Compound  Space group  Case  Theory  Remark  Formation energy E_f [eV]
AsP  -  neutral P vacancy in a sheet, supercell size: 32 atoms, chemical potential limit: P-rich  r2SCAN+SOC  doubtful: it includes the strain energy of another functional's geometry  2.05
Sc3InAl2N6  C2/m  neutral Sc vacancy (site 2 of 2), 36-atom cell, from the pure elements  r2SCAN  -  9.45